DFT results

Calculations on tetragonal CuNiLaSi2 [P4/nmm, no. 129] with optPBE-vdW (remark: doubtful: it includes the strain energy of another functional's geometry) yield a formation energy from the elements of -0.6 eV/atom.